DFT (r2SCAN) run on SrIr2P2 in P3221 finished: bulk modulus B = 143 GPa
r2SCAN+rVV10 run on Ca4Rh5P5 in Cmcm finished: bulk modulus B = 121 GPa
DFT (r2SCAN) run on ordered Zr0.5Ti0.5Pt3 in P63/mmc finished: bulk modulus B = 248 GPa
DFT (r2SCAN) run on AgMg2GaS4 in I-42m finished: bulk modulus B = 63 GPa
DFT (r2SCAN) run on WFe22B6 in F-43m finished: bulk modulus B = 184 GPa
DFT (r2SCAN) run on CaTi(BO3)2 in R-3 finished: bulk modulus B = 132 GPa
DFT (r2SCAN) run on AgTa2Te4 in Pm finished: bulk modulus B = 54 GPa
DFT (r2SCAN) run on Zn2InSbO6 in R3 finished: bulk modulus B = 184 GPa
DFT (r2SCAN) run on ilmenite AgBiO3 finished: bulk modulus B = 91 GPa
DFT (r2SCAN) run on Y4NiAu3 in Amm2 finished: bulk modulus B = 87 GPa
r2SCAN+U+rVV10 run on Sr4Ti3O10 in I4/mmm finished: bulk modulus B = 167 GPa
DFT (r2SCAN) run on Zn4In2O7 in P63/mmc finished: bulk modulus B = 151 GPa
DFT (r2SCAN) run on La4Ir3Ge in Pmm2 finished: bulk modulus B = 86 GPa
DFT (r2SCAN) run on Hg2Cd in I4/mmm finished: bulk modulus B = 40 GPa
DFT (r2SCAN) run on Ti4CO5 in C2 finished: bulk modulus B = 213 GPa
DFT (r2SCAN) run on Th3Co2Sn7 in Cmmm finished: bulk modulus B = 96 GPa
DFT (r2SCAN) run on Mn3In2Cl8 in C2/m finished: bulk modulus B = 16 GPa
DFT (r2SCAN) run on WRu7 in P-6m2 finished: bulk modulus B = 336 GPa
DFT (r2SCAN) run on YMo2Al4 in I4/mmm finished: bulk modulus B = 141 GPa
DFT (r2SCAN) run on HfOS in P213 finished: bulk modulus B = 151 GPa
DFT (r2SCAN) run on CuRuO4 in Cmmm finished: bulk modulus B = 206 GPa
DFT (r2SCAN) run on K2AlF5 in P4/mmm finished: bulk modulus B = 31 GPa
r2SCAN+rVV10 run on LaCuO3 in R-3c finished: bulk modulus B = 182 GPa
r2SCAN+rVV10 run on SrO3 in Aea2 finished: bulk modulus B = 69 GPa